DFT results

compound; case; method; remark; result
6-atom niobium nucleus on the clean GaN(10-10) surface; lowest flat-lying form; r2SCAN+rVV10; "the program warned about an electronic state; the flat form isn't level"; "closest Nb···Nb contact within the cluster 2.32 Å; minimum distance to surface N atoms 1.92 Å; total Bader charge of the cluster 2.70 e; cluster net spin magnetic moment from Hirshfeld analysis 1.9 μ_B; adhesion energy relative to the free cluster frozen in its supported geometry (positive = bound) 15.11 eV"
a 2-atom Nb cluster on a free monolayer of MoS2, with one top S in 16 missing; lowest flat-lying form; r2SCAN+rVV10; the flat form isn't level; "closest Nb···Nb contact within the cluster 2.20 Å; minimum distance to surface S atoms 2.41 Å; total Bader charge of the cluster 1.36 e; cluster net spin magnetic moment from Hirshfeld analysis 0.0 μ_B; adhesion energy relative to the free cluster frozen in its supported geometry (positive = bound) 6.58 eV"
Nb_4 cluster on the clean m-HfO2(-111) surface; lowest flat-lying form; r2SCAN+rVV10; -; "closest Nb···Nb contact within the cluster 2.29 Å; minimum distance to surface O atoms 2.15 Å; total Bader charge of the cluster 1.08 e; cluster net spin magnetic moment from Hirshfeld analysis 0.0 μ_B; adhesion energy relative to the free cluster frozen in its supported geometry (positive = bound) 8.18 eV"